First-principles data

Crystal & System & Theory & Final N$_{vac}$(Sb) & Final N$_{vac}$(Te) & Number of surviving interstitials, off-site atoms and antisites & Number of same-species replacements & Final PKA distance d$_{final}$ from its starting site [angstrom] \\
\hline
antimony telluride & tellurium recoil atom, tetradymite structure, primary knock-on with 3 Sb bonds, 140 atoms at 0 K, r2SCAN+rVV10 cell, initial momentum along [0.68 -1 0.32 0.05], 28° from the nearest bonded neighbour, 1.2 Å impact parameter on the Te atom 4.1 Å ahead, recoil energy 18.8 eV, single run & r²SCAN molecular dynamics & 0.00 & 1 & 2 & 1 & 4.0 \\